Within LAK on r2SCAN geometries, an In atom (bonded to 5 O and 1 H; to 6 O without the defect; 2.03 Å from the defect) at an O vacancy holding one H (charge +1; as H on metal; the missing O was bonded to 3 In and 1 Ga; nearest metals Ga at 1.9 Å, In at 2.3 Å, In at 2.4 Å, In at 2.5 Å and In at 3.0 Å) in low-density amorphous InGaZnO4 (5.53 g/cm³) (remark: such values missed their lab check, which had only other elements; a learned potential made the glass) is found to have a ¹¹⁵In C_Q of 150 MHz.